LaPbRu (P4/nmm); hybrid DFT (HSE06); average DOS within approximately ±0.2 eV of the Fermi level 0.772 states/eV per atom; Hill-averaged shear modulus GH 28.82 GPa; Young's modulus (Voigt–Reuss–Hill average) 75.52 GPa; elastic stiffness c11 136.9 GPa; elastic stiffness c12 64.56 GPa; elastic stiffness c13 29.14 GPa
GeSe3Ti (R-3), at 3 GPa; rev-vdW-DF2; average DOS within approximately ±0.2 eV of the Fermi level 0.530 states/eV per atom; maximum local spin moment 0.000 μB
NiRu (Pm-3m), on the lattice of NiCu; r²SCAN+SOC; average DOS within approximately ±0.2 eV of the Fermi level 0.926 states/eV per atom; maximum local spin moment 0.003 μB
BaFeN3 (Pmc21); hybrid DFT (HSE06); average DOS within approximately ±0.2 eV of the Fermi level 0.130 states/eV per atom
AgSnBi2Te4 (P2/m); WC; average DOS within approximately ±0.2 eV of the Fermi level 0.599 states/eV per atom
W2Mo2CrC5 (Amm2), -3% biaxial strain in the (001) plane; DFT (PBEsol); average DOS within approximately ±0.2 eV of the Fermi level 0.201 states/eV per atom; energy difference ΔE with respect to the unstrained lattice 50.36 meV atom⁻¹; mean biaxial stress (tension positive) -28.55 GPa
CuRuTi (Cmcm); DFT (r2SCAN); average DOS within approximately ±0.2 eV of the Fermi level 0.567 states/eV per atom
La4PSe3 (I4/mmm); hybrid DFT (HSE06); average DOS within approximately ±0.2 eV of the Fermi level 0.387 states/eV per atom
Co2MnPdPt2 (P4mm); DFT (PBEsol); average DOS within approximately ±0.2 eV of the Fermi level 1.211 states/eV per atom; maximum local spin moment 2.856 μB; orbital magnetic moment of the most magnetic element 0.007 μB
GeIr3La4 (Pmm2), at 3 GPa; vdW-DF-cx; average DOS within approximately ±0.2 eV of the Fermi level 0.568 states/eV per atom
Zr2HgAl (Amm2); LAK; average DOS within approximately ±0.2 eV of the Fermi level 0.737 states/eV per atom; Fermi velocity averaged over the Fermi surface 4.013 10⁵ m/s
Fe3GeO4 (I-42m), at 1.5 GPa; OFR2 (remark: not the ground state); average DOS within approximately ±0.2 eV of the Fermi level 0.474 states/eV per atom; spin polarization near the Fermi level -100 %; maximum local spin moment 3.625 μB
LaIr2In2 (I4/mmm); SCAN; average DOS within approximately ±0.2 eV of the Fermi level 0.465 states/eV per atom
BiCl6V (R-3), -2% uniaxial strain along [0001]; DFT (LDA); average DOS within approximately ±0.2 eV of the Fermi level 0.725 states/eV per atom; spin polarization near the Fermi level 100 %; maximum local spin moment 1.744 μB; energy difference ΔE with respect to the unstrained lattice 1.255 meV atom⁻¹; uniaxial stress (+ tensile, − compressive) -0.935 GPa
Be2Hg3Te5 (R-3m); DFT (PBEsol) (remark: doubtful: the k-mesh, or the interpolation on it, may be too coarse); average DOS within approximately ±0.2 eV of the Fermi level 0.545 states/eV per atom
Cu2LuMg (Fm-3m); hybrid DFT (HSE06); average DOS within approximately ±0.2 eV of the Fermi level 0.629 states/eV per atom; Fermi velocity averaged over the Fermi surface 6.280 10⁵ m/s
AlTe (Fm-3m); AM05; average DOS within approximately ±0.2 eV of the Fermi level 0.426 states/eV per atom; Fermi velocity averaged over the Fermi surface 10.29 10⁵ m/s
CuP2U (P4/nmm); DFT (PBEsol); average DOS within approximately ±0.2 eV of the Fermi level 1.407 states/eV per atom; spin polarization near the Fermi level 75.28 %; Hill-averaged shear modulus GH 63.90 GPa; Young's modulus (Voigt–Reuss–Hill average) 165.7 GPa; elastic stiffness c11 231.7 GPa; elastic stiffness c12 79.94 GPa
Hf4TaC5 (I4/m); DFT (r2SCAN); average DOS within approximately ±0.2 eV of the Fermi level 0.164 states/eV per atom
Hf4N4W (I4/m), +3.6% biaxial strain in the (100) plane; TPSS; average DOS within approximately ±0.2 eV of the Fermi level 0.208 states/eV per atom
cubic niobium(IV) carbide; MS-PBEl; average DOS within approximately ±0.2 eV of the Fermi level 0.351 states/eV per atom; Fermi velocity averaged over the Fermi surface 8.423 10⁵ m/s
C15 LaNi2 (Fd-3m); LDA (VWN); average DOS within approximately ±0.2 eV of the Fermi level 0.595 states/eV per atom
Al2GaLuO6 (P4/mmm); TM; average DOS within approximately ±0.2 eV of the Fermi level 0.313 states/eV per atom
Cd6LaSc (P4/mmm), -1.6% biaxial strain in the (001) plane; DFT (PBEsol); average DOS within approximately ±0.2 eV of the Fermi level 0.358 states/eV per atom; energy difference ΔE with respect to the unstrained lattice 2.046 meV atom⁻¹; mean biaxial stress (tension positive) -1.137 GPa